Relaxed structures from a DFT study of a regular N atom near the interface of Si4O5N2 on Si(001)

They can include metastable forms and reference structures, such as a clean host or a free molecule. Learned potentials proposed many of the starting structures, and made any amorphous part.

A reaction's end (H7N22O54Si154, charge +1), relaxed in HSE06:
237
Lattice="11.5491 0 0 0 11.5491 0 -0.5436 -0.5228 28.8671" pbc="T T T"
O 10.915 7.28 0.165
O 3.301 11.317 0.339
O 0.392 11.351 0.321
Si 10.302 11.417 0.517
Si 9.299 3.83 0.572
O 5.154 6.028 0.609
Si 4.941 11.247 0.629
Si 2.196 3.561 0.663
Si 4.576 7.536 0.673
Si 5.182 3.288 0.83
Si 9.474 7.443 1.002
Si 2.276 7.581 1.036
Si 1.845 11.349 1.131
Si 9.567 1.786 1.827
O 5.557 8.073 1.856
Si 5.468 5.236 2.047
Si 1.799 5.52 2.041
Si 9.557 9.574 1.968
Si 5.482 1.457 2.135
Si 1.844 1.826 2.239
Si 9.382 5.51 2.227
Si 5.534 9.663 2.295
Si 1.818 9.421 2.389
Si 7.583 1.717 3.264
Si 11.359 1.858 3.42
Si 7.394 5.598 3.42
Si 11.404 5.555 3.434
Si 7.62 9.649 3.392
Si 3.651 5.56 3.518
Si 11.339 9.451 3.523
Si 3.702 1.722 3.636
Si 3.69 9.566 3.745
Si 7.5 3.644 4.735
Si 7.502 7.606 4.703
Si 7.585 -0.068 4.819
Si 11.357 7.494 4.816
Si 11.366 11.446 4.786
Si 3.704 3.683 4.92
Si 11.382 3.701 4.866
Si 3.7 7.513 4.878
Si 3.644 11.447 5.057
Si 9.408 7.529 6.136
Si 9.48 -0.107 6.192
Si 1.751 3.681 6.239
Si 5.649 3.669 6.216
Si 9.416 3.697 6.163
Si 1.738 7.533 6.188
Si 5.645 7.553 6.182
Si 5.662 11.424 6.221
Si 1.669 11.433 6.255
Si 5.653 5.625 7.548
Si 9.421 5.627 7.538
Si 1.713 9.474 7.534
Si 5.623 9.478 7.546
Si 9.447 9.476 7.506
Si 1.729 1.778 7.613
Si 5.631 1.765 7.592
Si 9.457 1.791 7.57
Si 1.75 5.628 7.577
Si 3.686 1.753 8.918
Si 7.54 1.758 8.941
Si 3.704 5.634 8.911
Si 7.537 5.63 8.945
Si 11.357 5.632 8.92
Si 3.657 9.495 8.864
Si 7.542 9.488 8.904
Si 11.36 9.486 8.898
Si 11.368 1.778 8.954
Si 3.667 7.597 10.247
Si -0.171 -0.162 10.306
Si 3.676 -0.17 10.276
Si 7.527 -0.163 10.313
Si -0.168 3.697 10.285
Si 3.69 3.68 10.254
Si 7.525 3.683 10.269
Si -0.168 7.588 10.264
Si 7.535 7.583 10.274
Si 9.444 3.643 11.603
Si 1.775 3.663 11.627
Si 5.602 3.687 11.621
Si 1.753 7.564 11.644
Si 9.468 7.613 11.617
Si 5.588 7.666 11.604
Si 1.776 -0.173 11.665
Si 5.577 -0.16 11.665
Si 9.456 -0.157 11.673
Si 9.492 5.616 12.82
Si 5.538 5.699 12.835
Si 1.766 1.75 13.033
Si 5.571 1.766 13.013
Si 9.439 1.762 13.04
Si 1.766 5.594 12.955
Si 1.82 9.468 13.063
Si 5.625 9.521 13.114
Si 9.452 9.494 13.068
Si 7.527 5.777 14.013
Si -0.213 5.441 14.235
Si 3.702 5.677 14.305
Si -0.171 1.659 14.389
Si 7.487 1.738 14.384
Si 3.679 1.806 14.428
Si -0.138 9.439 14.373
Si 3.717 9.467 14.523
Si 7.569 9.629 14.521
Si 7.301 3.889 15.285
Si -0.087 7.386 15.5
Si 7.516 7.527 15.574
Si 3.606 3.804 15.729
Si -0.179 -0.242 15.81
Si 3.734 -0.097 15.818
Si -0.239 3.555 15.759
Si 3.736 7.478 15.863
Si 7.617 -0.001 16.058
Si 9.071 3.767 16.692
Si 9.513 7.2 16.737
Si 5.598 4.451 16.808
Si 5.77 6.799 16.95
Si 1.698 6.88 16.935
Si 1.747 0.192 17.023
H 1.72 1.692 17.009
Si 1.706 4.361 17.057
Si 5.572 -0.028 17.317
H 10.617 5.245 17.251
N 9.607 5.392 17.388
Si 9.676 -0.021 17.469
O 8.297 2.768 17.778
O 5.367 10.13 18.219
O 6.049 3.962 18.343
O 1.374 7.816 18.251
N 5.635 1.361 18.425
N 9.706 7.667 18.402
O 9.444 10.251 18.445
O 10.244 1.126 18.527
O 1.963 3.714 18.545
O 6.325 6.975 18.488
Si 6.887 2.598 18.61
Si 9.729 6.09 19.014
Si 1.843 -0.042 19.36
Si 9.354 8.984 19.435
O 11.163 5.535 19.478
O 3.422 8.681 19.546
N 3.557 -0.089 19.608
Si 4.426 9.959 19.555
Si 1.821 8.382 19.697
Si 4.531 1.335 19.796
N 1.042 1.496 19.946
Si 7.127 7.08 19.894
Si 10.868 1.323 20.036
Si 1.918 3.047 20.031
N 7.782 8.681 20.034
N 1.193 9.995 20.047
O 7.407 2.309 20.099
N 8.483 5.932 20.115
N 3.477 2.535 20.57
O 1.383 7.126 20.712
O 10.376 9.035 20.736
O 7.546 -0.299 20.833
O 5.396 9.717 20.821
O 10.609 -0.014 20.891
O 10.146 2.49 20.903
Si 0.47 5.734 20.856
H 6.119 6.827 20.922
O 1.32 4.31 20.964
Si 6.993 9.755 21.1
Si 7.04 1.193 21.241
Si -0.092 10.197 21.179
N 5.362 1.178 21.337
Si 9.014 5.654 21.747
N 10.748 5.894 22.035
H 2.899 0.528 22.079
Si 3.875 1.62 22.079
O 8.634 4.159 22.202
Si 9.253 2.672 22.271
O 7.985 1.67 22.456
O 8.075 6.712 22.525
O 7.293 9.27 22.621
O 0.543 10.371 22.663
Si 7.21 7.813 23.329
O 5.628 7.422 23.37
O 3.953 2.046 23.645
O 10.161 2.447 23.574
Si 10.949 6.171 23.736
H 1.166 4.658 23.776
O 10.798 7.748 24.097
Si 1.006 10.892 24.162
N 0.842 5.452 24.311
O 3.227 8.086 24.34
O 2.507 -0.051 24.358
H 7.075 4.359 24.361
O 9.612 5.544 24.425
O 0.042 0.55 24.609
Si 4.704 7.508 24.699
Si 3.582 1.042 24.918
N 7.82 7.746 24.922
Si 10.482 1.663 24.951
N 0.881 9.487 25.122
N 7.104 4.953 25.176
Si 8.372 6.088 25.323
O 4.907 0.261 25.42
O 4.605 6.027 25.383
Si 10.91 8.76 25.368
Si 2.195 8.496 25.543
O 9.786 9.908 25.464
O 9.21 0.914 25.612
N 5.372 8.617 25.831
O 11.009 2.774 25.984
Si 1.34 5.541 25.966
Si 7.051 8.832 26.044
N 7.267 10.553 26.036
O 3.04 1.958 26.131
Si 5.733 5.145 26.179
O 1.796 7.069 26.2
Si 8.895 11.014 26.265
O 2.469 4.464 26.388
Si 5.919 -0.085 26.659
O 10.898 7.914 26.737
O 2.953 9.362 26.661
N 5.095 3.677 26.805
N 8.877 6.166 26.937
Si 3.401 3.292 27.017
N -0.002 5.247 27.008
Si 4.447 9.095 27.185
O 6.464 1.297 27.304
Si -0.403 3.609 27.355
O 6.304 6.031 27.424
Si 10.464 6.51 27.431
O 7.455 8.379 27.553
Si 6.067 2.749 27.937
Si 7.635 6.797 27.946
N 5.088 10.535 27.886
O 9.219 11.018 27.856
O 0.708 2.839 28.224
O 4.371 7.894 28.243
O 9.87 3.583 28.308
O 7.42 3.422 28.504
H 1.217 7.285 28.544
N 3.183 2.994 28.73
